Computed values

Formula	Space group	System	Method	Remark	E_surf [J/m^2]	experiment
ordered In0.6Ga0.4As	I-4m2	(100) slab, film 6.4 angstroms in thickness	GGA-PBE	-	0.51	-
intermetallic WAl5	P6322	(10-10) slab, film 12.6 angstroms in thickness	PET-OMat-S (machine-learned potential)	-	1.99	-
ordered Ga0.5Al0.5Sb	P-4m2	(100) slab, film 10.9 angstroms in thickness	PBE+D3	doubtful: it includes the strain energy of another functional's geometry	0.67	-
ordered Hf0.5Zr0.5O2	Pmmn	(100) slab, film 8.9 angstroms in thickness	r²SCAN+D3(BJ)	-	1.91	-
intermetallic W3Re	Immm	(010) slab, film 8.9 angstroms in thickness	EAM (force field)	-	2.29	-
KScO2 (potassium scandium oxide)	R-3m	(11-20) slab, film 6.4 angstroms in thickness	DFT-LDA	-	1.24	-
MnP-type PtGe	Pnma	(001) slab, film 6.1 angstroms in thickness	GGA-PBEsol	-	1.26	-
β-Ag2Te	-	(010) slab, film 6.8 angstroms in thickness	r²SCAN+D4	doubtful: it includes the strain energy of another functional's geometry	0.38	-
WP (tungsten phosphide)	P-6m2	(11-20) slab, film 4.8 angstroms in thickness	GGA-PBEsol	-	2.44	-
intermetallic Fe3PtNi2	C2/m	(100) slab, film 3.8 angstroms in thickness	MACE-MPA-0 (machine-learned potential)	-	2.21	-
KF	Fm-3m	(001) surface, 10.8 Å film	PET-OMAD-S (machine-learned potential)	-	0.19	-
intermetallic RuCuAl4	R-3m	(11-20) slab, film 4.1 angstroms in thickness	GGA-PBE	doubtful: it includes the strain energy of another functional's geometry	1.37	-
PdNiGe2	Pmn21	(100) surface, 7.0 Å film	GGA-PBEsol	-	1.49	-
MnCoB4 (manganese cobalt boride)	Pmm2	(110) slab, film 9.4 angstroms in thickness	GGA-PBEsol	-	2.65	-
Ni3Sn2	Pnma	(100) surface, 14.1 Å film	r2SCAN meta-GGA	doubtful: it includes the strain energy of another functional's geometry	1.50	-
intermetallic AgInSn	Cm	(010) slab, film 10.6 angstroms in thickness	GGA-PBE	-	0.44	-
TiMoN2 (titanium molybdenum nitride)	P-6m2	(11-20) slab, film 4.3 angstroms in thickness	GGA-PBE	-	2.62	-
NaCuSe	P4/nmm	(100) surface, 10.1 Å film	r2SCAN meta-GGA	doubtful: it includes the strain energy of another functional's geometry	0.47	-
InAl2GaAs3Sb	Cm	(010) surface, 10.4 Å film	PET-OMAD-S (machine-learned potential)	-	0.60	-
TaN (tantalum nitride)	P63/mmc	(10-10) slab, film 10.0 angstroms in thickness	GGA-PBEsol	-	2.41	-
SrIn2As2	P63/mmc	(11-20) surface, 4.3 Å film	PET-OMAD-S (machine-learned potential)	-	0.58	-
Mg4Zn3O7 (magnesium zinc oxide)	C2/m	(001) slab, film 13.4 angstroms in thickness	rigid-ion Morse (force field)	-	1.59	-
CaMgH4	P21/m	(100) surface, 11.5 Å film	GGA-PBE	-	0.71	-
AgCl (silver chloride)	P63mc	(10-10) slab, film 14.5 angstroms in thickness	RPBE+D3	doubtful: it includes the strain energy of another functional's geometry	0.29	-
MnP-type CrP	-	(001) slab, film 8.9 angstroms in thickness	GGA-PBE	doubtful	2.06	-
NaTl-type LiCd	Fd-3m	(111) surface, 7.6 Å film	BLYP	doubtful: it includes the strain energy of another functional's geometry	0.71	-
TiO2 (titanium oxide)	Pnma	(010) slab, film 5.5 angstroms in thickness	PET-MAD-S 1.6 (machine-learned potential)	-	0.46	TiO2 (rutile, P42/mnm): mean surface energy 2.2 J/m² (surface enthalpy)
Hf3Ge2 (hafnium germanide)	P4/mbm	(100) slab, film 10.7 angstroms in thickness	PET-MAD-S 1.6 (machine-learned potential)	-	2.30	-
CoNiB2 (cobalt nickel boride)	Amm2	(010) slab, film 8.6 angstroms in thickness	GGA-PBE	doubtful: it includes the strain energy of another functional's geometry	2.92	-
intermetallic Ag2NiSn	Pmn21	(100) slab, film 6.8 angstroms in thickness	SevenNet-l3i5 (machine-learned potential)	-	0.78	-
RbAgHfTe3	P21/m	(001) surface, 10.0 Å film	PW91	doubtful: it includes the strain energy of another functional's geometry	0.17	-
NiGe	Pmmn	(010) surface, 10.1 Å film	GGA-PBEsol	doubtful: it includes the strain energy of another functional's geometry	1.33	-